Simulation summary

According to DFT-PBEsol, tetragonal NiPt6W (P4/mmm) has an average DOS within approximately ±0.4 eV of the Fermi level of 1.084 states/eV per atom, a spin polarisation of the electronic states near the Fermi level of -13.78 % and a maximum spin magnetic moment on a single atom of 0.394 μ_B.
According to DFT-r2SCAN, a neutral Cu vacancy in CsCuC2 (P42/mmc) (32-atom cell) (remark: doubtful: differences from other cells or methods may come from unequal k-meshes, smearings or other settings) has a maximum spin magnetic moment on a single atom of 0.147 μ_B.